formula & symmetry & theory & result \\
\hline
LaYGa$_{2}$ & P4/mmm, #123 & DFT-r2SCAN & interband part of Im ε(ω) at a photon energy of 3 eV 12; interband part of Im ε(ω) at a photon energy of 5 eV 4.7 \\
Cd$_{3}$VCl$_{8}$ & R-3m, #166 & DFT-HSE06 & largest absolute integrated magnetization in any V atomic sphere 2.52 μ_B \\
La$_{2}$Rh$_{7}$ & R-3m, #166 & DFT-r2SCAN & La 5d orbital occupancy per atom 2.1; E$_{F}$-referenced center of mass of the occupied La 5d partial DOS -2.52 eV; La 4f orbital occupancy per atom 0.2; E$_{F}$-referenced center of mass of the occupied La 4f partial DOS -1.69 eV; Rh 4d orbital occupancy per atom 8.2; E$_{F}$-referenced center of mass of the occupied Rh 4d partial DOS -2.44 eV \\
HgSn2Bi2 & C2/m & r²SCAN+rVV10 & volume-normalized absorption cross section of a small nanosphere in water (400–700 nm) 8.1 μm²/μm³; volume-normalized absorption cross section of a small nanosphere in water (700–1350 nm) 1.7 μm²/μm³ \\